DFT results

Within PBEsol + transition-state theory with r2SCAN vibrations, PdAl [P213] (0.2 at.% excess Al) (remark: the same calculation in r2SCAN missed its lab check on diffusion in compounds) is found to have an activation energy for net-transport (non-tracer) diffusion of whole formula units at 300 °C of 3.14 eV, a base-10 logarithm of the diffusion coefficient for net transport of the compound as whole formula units, non-tracer, in cm²/s, at 100 °C of -43.1, a base-10 logarithm of the diffusion coefficient for net transport of the compound as whole formula units, non-tracer, in cm²/s, at 300 °C of -28.4 and a base-10 logarithm of the diffusion coefficient for net transport of the compound as whole formula units, non-tracer, in cm²/s, at 400 °C of -24.3.

Within r2SCAN-D4/SMD//B3LYP-D4, Si-N bond breaking in silicon oxynitride (modeled by the cluster Si(OSiH3)2(NH2)-NHSiH3) by H2O with assistance from H3PO4 in aqueous solution (1 M etchant, 3 more waters treated explicitly, associative channel) (remark: this method missed its lab check) is found to have a ΔGPC relative to isolated reactants (T = 25 °C) of -35.8 kJ mol⁻¹.

tetragonal palladium tin phosphide Pd5SnP [P4/mmm] (r2SCAN-relaxed structure) was studied in HSE06 + Boltzmann transport with a constant mean free path (remark: the same calculation in r2SCAN missed its lab check; the mean Hall coefficient's sign depends on the scattering that is assumed), where its weak-field ordinary Hall coefficient at 295 K with the magnetic field along the a axis equals -1.00 ×10⁻¹⁰ m³/C, its low-field ordinary RH (295 K, H ∥ c) equals -3.11 ×10⁻¹⁰ m³/C and its orientation-averaged normal Hall coefficient at 295 K (low field, negative for n-type conduction) equals -1.70 ×10⁻¹⁰ m³/C.

the gas-phase ion-pair formation e⁻ + SiCl(OH) → SiCl⁺ + OH⁻ + e⁻ was studied in r2SCAN-D4//ωB97X-D3(BJ) (remark: not checked against measurements), where its Eth (thermochemical, 0 K) equals 11.02 eV.

Within r2SCAN+rVV10, one Mn atom on a substrate-free 1T-ZrS2 single layer with an isolated S vacancy in the upper atomic plane of S (remark: not checked against measurements) is found to have a top-to-bottom penetration barrier (Eb) from the as-landed adsorbed state of 1.86 eV and an out-of-plane diffusion barrier across the sheet from the bottom side, from the landing site of 2.23 eV.

the first transition state in the aqueous cleavage of the Si-H bond of SiH(SiH3)2-H (a cluster model of silicon) by F⁻ with NH4⁺ (3 further explicit waters, etchant at 1 mol/L, its parts already together, associative path; at this point: Si-F forms) was studied in B3LYP-D4/C-PCM, where its internuclear distance of the scissile Si–H bond to the leaving group equals 1.534 Å, its magnitude of the unstable-mode frequency equals 97 1/cm, its incipient Si–F bond length equals 2.254 Å and its angle between the incoming and leaving groups at the reaction center equals 178 °.

The silicon monovacancy (V_Si) in 4H-silicon carbide (4H polytype, Si(h) site, q = +2, no phonon-carrier scattering, defect concentration 1×10²⁰ cm⁻³, directionally averaged) was studied in PBEsol (partly with r2SCAN force constants) + T-matrix and Boltzmann transport (remark: the same calculation in r2SCAN missed its lab check on dopants that give free carriers; the defect's scattering is probably a little low; the change in the bonds probably reaches beyond the atoms calculated; from a small supercell, whose images affect the defect strongly; a lower structure may have been missed; this charge state may not be the stable one; sensitive to a small gap between the defect's levels), where its lattice thermal conductivity (T = 300 K, boundary mean free path Λb = 20 nm) equals 20.3 W/(m·K), its lattice thermal conductivity (T = 300 K, boundary mean free path Λb = 100 nm) equals 36.7 W/(m·K) and its lattice thermal conductivity (T = 300 K, boundary mean free path Λb = 1000 nm) equals 60.3 W/(m·K).

carbon interstitial in an asymmetric Σ27 CSL boundary of fcc rhodium, misorientation angle 35.4°, boundary planes (1 -4 1)/(-11 -4 5) (site 1 of 129, sorted from most to least stable with an ML potential, 1.09 solute atoms nm⁻²) was studied in RPBE (remark: not checked against measurements), where its energy of segregation from the most favorable bulk Rh site (negative for exothermic segregation) equals -0.98 eV.